## gas-phase reaction IrCl(PF3)2 + NH3 → Ir(NH2)(PF3)2 + HCl
r²SCAN-D4//PBE0-D3(BJ) results
remark: not checked against measurements; the saddle lies below the separated products; the barrier from the reactants' complex may be much higher
single-step enthalpy barrier at 298 K from separated reactants: 45.5 kJ/mol

## the gas-phase reaction SiH3(tBu) → SiH2 + isobutane
ωB97M-V//PBE0-D3(BJ) results
remark: this method missed its lab check
ΔH^‡(298 K), single step: 290.0 kJ/mol
single-step barrier height in Gibbs free energy at 298 K and 1 bar: 286 kJ/mol
single-step barrier height in Gibbs free energy at 500 K and 1 bar: 284 kJ/mol
single-step barrier height in Gibbs free energy at 700 K and 1 bar: 282 kJ/mol

## gas-phase reaction Al(C2H5)2(MeCp) → AlH(C2H5)(MeCp) + C2H4
rev-vdW-DF2//PBE0-D3(BJ) results
remark: the same calculation in ωB97M-V missed its lab check on main-group barriers
ΔH‡_298 (single step): 132.3 kJ/mol

## the gas-phase reaction HfCl4 + SiH3NHSiH3 → Hf(N(SiH3)2)Cl3 + HCl, second reactant: a molecular model of an imide bridge; surface modeled: silicon nitride
ωB97M-V//ωB97X-D3(BJ) results
remark: not checked against measurements; another of the model's groups binds in the highest saddle, which may lie too low
activation enthalpy at 298 K relative to the separated reactants on the singlet surface: 60.3 kJ/mol

## gas-phase reaction TaH(OEt)4 → Ta(OEt)3 + EtOH
ωB97M(2)//PBE0-D3(BJ) results
remark: not checked against measurements; the saddle lies below the separated products
ΔH^‡(298 K), single step: 231.0 kJ/mol

## gas-phase reaction Zr(N(CH3)2)4 + cyclo[CH2SiH2CH2SiH2] → Zr(CH2SiH2CH2SiH2N(CH3)2)(N(CH3)2)3, second reactant: a molecular model of a carbosilane ring of two Si; surface modeled: a low-k organosilicate
ωB97M-V//ωB97X-D3(BJ) results
remark: not checked against measurements; another of the model's groups binds in the highest saddle, which may lie too low
activation enthalpy at 298 K relative to the separated reactants on the singlet surface: 19.5 kJ/mol

## gas-phase reaction Sr(NEtMe)2 → SrH(NEtMe) + MeN=CHMe
CCSD(T)//PBE0-D3(BJ) results
remark: not checked against measurements; the saddle lies below the separated products
ΔH^‡(298 K), single step: 85.4 kJ/mol

## gas-phase reaction CH3C(O)OH + Si(OH)(OSiH3)3 → H2O + Si(OSiH3)3(OC(O)(CH3)), second reactant: a molecular model of a lone silanol; surface modeled: silica
PBE0-D3(BJ)//ωB97X-D3(BJ) results
remark: not checked against measurements
activation enthalpy at 298 K relative to the separated reactants on the singlet surface: 19.6 kJ/mol

## gas-phase reaction GaH2(OtBu) → GaH2(OH) + Me2C=CH2
r²SCAN-D4//PBE0-D3(BJ) results
remark: not checked against measurements
ΔH^‡(298 K), single step: 222.3 kJ/mol

## gas-phase ligand exchange Cu(dmap)2 + SiH2Cl2 → Cu(dmap)Cl + SiH2ClOCH(CH2N(CH3)2)(CH3), dmap: 1-dimethylamino-2-propoxide
ωB97M-V//ωB97X-D3(BJ) results
remark: not checked against measurements; the saddle lies below the separated products
enthalpic barrier at 298 K from infinitely separated reactants along the doublet reaction path: -51.8 kJ/mol

## the gas-phase reaction Si2H6 → SiH4 + SiH2
ωB97M-V results
remark: this method missed its lab check on main-group barriers; the saddle lies below the separated products
ΔH‡_298 (single step): 174.4 kJ/mol
ΔS‡ at 298 K and 1 bar for one step: 13 J/(mol K)

## gas-phase reaction GaMe2Cl + HF → GaMeFCl + CH4
ωB97M-V//PBE0-D3(BJ) results
remark: not checked against measurements; the barrier from the reactants' complex may be much higher
single-step enthalpy barrier at 298 K from separated reactants: 36.1 kJ/mol
single-step activation free energy from separated reactants at 298 K and 1 bar: 77 kJ/mol
single-step activation free energy from separated reactants at 500 K and 1 bar: 105 kJ/mol
single-step activation free energy from separated reactants at 700 K and 1 bar: 133 kJ/mol

## gas-phase reaction Si3H8 + HF → SiH2(SiH3)F + SiH4
CCSD(T)//PBE0-D3(BJ) results
remark: not checked against measurements; the barrier from the reactants' complex may be much higher
single-step enthalpy barrier at 298 K from separated reactants: 159.8 kJ/mol

## the gas-phase reaction Zn(N(CH3)2)(C2H5) → ZnH(C2H5) + CH3NCH2
r²SCAN+rVV10//PBE0-D3(BJ) results
remark: the same calculation in ωB97M-V missed its lab check on main-group barriers
ΔH‡_298 (single step): 155.3 kJ/mol

## the gas-phase reaction BH2(NHMe) → BH3 + HN=CH2
ωB97M(2)//PBE0-D3(BJ) results
remark: not checked against measurements; the saddle lies below the separated products
ΔH^‡(298 K), single step: 240.1 kJ/mol

## gas-phase ligand exchange SiH3N(CH3)2 + AlH3 → SiH4 + AlH2(N(CH3)2)
PW6B95-D3(BJ)//ωB97X-D3(BJ) results
remark: not checked against measurements
activation enthalpy at 298 K relative to the separated reactants on the singlet surface: -51.7 kJ/mol

## the gas-phase reaction Ga(OiPr) → Ga(OH) + propene
ωB97M(2)//PBE0-D3(BJ) results
remark: not checked against measurements
ΔH^‡(298 K), single step: 260.8 kJ/mol

## H + MoO2Br2 → HBr + MoO2Br (abstraction, gas phase)
ωB97M-V//ωB97X-D3(BJ) results
remark: this method missed its lab check on activation energies; a far lower saddle may exist
enthalpic barrier at 298 K from infinitely separated reactants along the doublet reaction path: 28.7 kJ/mol

## the gas-phase reaction Si(NEtMe)4 + NH3 → Si(NH2)(NEtMe)3 + HNEtMe
PBE0-D3(BJ) results
remark: not checked against measurements; the barrier from the reactants' complex may be much higher
single-step enthalpy barrier at 298 K from separated reactants: 157.9 kJ/mol
single-step activation entropy from isolated reactants at T = 298 K, p = 1 bar: -179 J/(mol K)

## protonolysis reaction TiBr4 + HN(CH3)2 → Ti(N(CH3)2)Br3 + HBr in the gas phase
PW6B95-D3(BJ)//ωB97X-D3(BJ) results
remark: the same calculation in ωB97M-V missed its lab check on activation energies
activation enthalpy at 298 K relative to the separated reactants on the singlet surface: 44.1 kJ/mol

## gas-phase reaction TiEt(OMe)3 → TiH(OMe)3 + C2H4
r²SCAN-D4//PBE0-D3(BJ) results
remark: not checked against measurements
ΔH^‡(298 K), single step: 146.9 kJ/mol

## gas-phase reaction InEt2(hmds) → InHEt(hmds) + C2H4, hmds: bis(trimethylsilyl)amido
ωB97M-V//PBE0-D3(BJ) results
remark: not checked against measurements
ΔH^‡(298 K), single step: 177.8 kJ/mol
single-step barrier height in Gibbs free energy at 298 K and 1 bar: 182 kJ/mol
single-step barrier height in Gibbs free energy at 500 K and 1 bar: 183 kJ/mol
single-step barrier height in Gibbs free energy at 700 K and 1 bar: 185 kJ/mol

## gas-phase reaction SiCl(CH3)3 + Si(OH)3(Si(OH)3) → Si(CH3)3(Si(OH)3) + SiCl(OH)3, second reactant: a molecular model of an oxygen vacancy, which is an Si-Si bond; surface modeled: silica
r²SCAN-D4//ωB97X-D3(BJ) results
remark: not checked against measurements; another of the model's groups binds in the highest saddle, which may lie too low
activation enthalpy at 298 K relative to the separated reactants on the singlet surface: 186.7 kJ/mol

## gas-phase abstraction TaH3Cp2 + H → TaH2Cp2 + H2
r²SCAN-D4//ωB97X-D3(BJ) results
remark: the same calculation in ωB97M-V missed its lab check on activation energies; strong spin-orbit coupling is left out
enthalpic barrier at 298 K from infinitely separated reactants along the doublet reaction path: -14.5 kJ/mol

## gas-phase abstraction Rh(cod)Cp + CH3 → Rh(cyclo[CH2CH2CHCHCH2CHCHCH])Cp + CH4, cod: 1,5-cyclooctadiene
r²SCAN-D4//ωB97X-D3(BJ) results
remark: the same calculation in ωB97M-V missed its lab check on activation energies
enthalpic barrier at 298 K from infinitely separated reactants along the doublet reaction path: 15.5 kJ/mol

## gas-phase reaction Ru(CH2CHCH2)2(cod) → RuH(CH2CHCH2)(cod) + CH2CCH2, cod: 1,5-cyclooctadiene
r²SCAN+rVV10//ωB97M-V results
remark: the same calculation in ωB97M-V missed its lab check on main-group barriers; the saddle lies below the separated products; a bond opens before this saddle, over an unknown barrier
ΔH‡_298 (single step): 135.6 kJ/mol

## the gas-phase reaction RuO4 + Si(NH2)(OSiH3)3 → RuO3(NHSi(OSiH3)3)(OH), second reactant: a molecular model of an amino group on oxide; surface modeled: silicon oxynitride
r²SCAN-D4//ωB97X-D3(BJ) results
remark: not checked against measurements; spin-contaminated; part of the path wasn't followed, so the barrier may be higher
activation enthalpy at 298 K relative to the separated reactants on the singlet surface: 102.6 kJ/mol

## the gas-phase reaction Al(vinyl)Cl2 → AlHCl2 + C2H2
PBE0-D3(BJ) results
remark: not checked against measurements; the saddle lies below the separated products
ΔH^‡(298 K), single step: 208.3 kJ/mol
Δ‡S (one step, 298 K, 1 bar): -7 J/(mol K)

## gas-phase reaction GeI4 + H2S → GeI3(SH) + HI
CCSD(T)//PBE0-D3(BJ) results
remark: not checked against measurements; the barrier from the reactants' complex may be much higher
single-step enthalpy barrier at 298 K from separated reactants: 137.6 kJ/mol

## gas-phase reaction ZnH(SMe) → Zn + MeSH
r²SCAN-D4//PBE0-D3(BJ) results
remark: not checked against measurements
ΔH^‡(298 K), single step: 235.1 kJ/mol

## the gas-phase silylation Ti(CH3)Cl3 + Si2H6 → Ti(SiH3)Cl3 + SiH3CH3
ωB97M-V//ωB97X-D3(BJ) results
remark: not checked against measurements; a lower saddle may exist
activation enthalpy at 298 K relative to the separated reactants on the singlet surface: 152.1 kJ/mol

## gas-phase reaction Ga(NEt2)3 + H2O → Ga(NEt2)2(OH) + HNEt2
PBE0-D3(BJ) results
remark: not checked against measurements; the saddle lies below the separated products; the reactants first form a complex; the barrier from the reactants' complex may be much higher
single-step enthalpy barrier at 298 K from separated reactants: -31.7 kJ/mol
single-step activation entropy from isolated reactants at T = 298 K, p = 1 bar: -167 J/(mol K)